DFT results

1. orthorhombic Cr3Sn4Sb3O20 (Cmm2, No. 35): r²SCAN largest atomic moment 2.43 μB, magnetisation 0.00 T, lead of parallel spins over the best other order -2 meV per magnetic atom